Calculated properties

According to r2SCAN, AlCo$_{3}$MoV$_{3}$ (space group P-6m2, no. 187) has a volume of 12.5 Å³/atom.